DFT results

Y3Ag3Si2Ge (space group P-62m)
functional: MS-B86bl
DOS within ~0.4 eV of EF: 0.185 states/eV per atom

Ir2InGa (space group P4/mmm), (110) surface, 8.4 Å film
functional: HSE12s+SOC
calculated band gap Eg: 0.00 eV